Calculated properties

formula, symmetry, method, result
hexagonal Ga2Hf6B, "P-62m, No. 189", r2SCAN, R(450 nm) 49 %; R(550 nm) 58 %; R(633 nm) 57 %; R(650 nm) 56 %
tetragonal PtRh9Ru2, "P4/mmm, No. 123", r2SCAN, L* 92; redness (a*) 0.00; colour coordinate b* 3; C*_ab 3
TaFeRhGa, F-43m, r2SCAN, ε_1 at 633 nm 12; imaginary permittivity ε″ at 633 nm 19
monoclinic UCuCl5, "C2/c, No. 15", r2SCAN+U, U spin moment magnitude (with SOC) 1.81 μ_B; net spin moment with SOC 1.90 μB per formula unit
rhombohedral Al7Au3Gd, "R-3c, No. 167", r2SCAN, magnetization M 0.0 Bohr magnetons per atom
tetragonal HgGe2S4, "I4/m, No. 87", r2SCAN+rVV10 shifted to the HSE06 gap, ordinary index n_o at 589 nm (E ⊥ c) 2.40; real part of the refractive index for E ∥ c at 589 nm 2.78
CaMgSi2, Pnma, r2SCAN, Pugh's ratio B/G 1.44; longitudinal acoustic velocity 6.82 km s⁻¹; speed of sound (transverse waves) 4.09 km s⁻¹; average sound velocity 4.52 km s⁻¹; T_Debye 488 K; theoretical minimum κ_L 1.1 W/m·K
orthorhombic PuCuCsSe3, "Cmcm, No. 63", r2SCAN+rVV10, electron band mass 9.80 m_e
Rb2InPuCl6, P21/c, r2SCAN+rVV10, electron band mass 24.00 m_e
tetragonal CuPt3Ba2Si4, "P-4m2, No. 115", r2SCAN, unscreened Drude plasma frequency ħω_p 4.40 eV; unscreened plasma energy (minimum over polarisation directions) 3.19 eV; lowest plasmon energy ħω_pl 12.53 eV; LSPR quality factor −ε′/ε″ (λ = 633 nm) 0.63; solar energy absorption of an opaque layer 39 %; visible light transmission (VLT) through a 10 nm film 37 %
monoclinic BiAgGeTe3, "P2_1/m, No. 11", r2SCAN+rVV10, D(E_F) 0.055 per eV per atom
monoclinic PaIBr3, "C2/m, No. 12", r2SCAN+rVV10, E_form -1.5 eV per atom